Computed values

- amorphous InGaZnO4, Zn atom (bonded to 5 O; 3.81 Å from the defect) at interstitial H (charge +1; as a hydroxyl; nearest metals Zn at 2.3 Å, Zn at 2.5 Å, In at 2.5 Å, In at 2.6 Å and In at 2.8 Å): r²SCAN (remark: such values missed their lab check; a learned potential made the glass) electric quadrupole interaction constant C_Q(⁶⁷Zn) -22.4 MHz, EFG asymmetry parameter η 0.34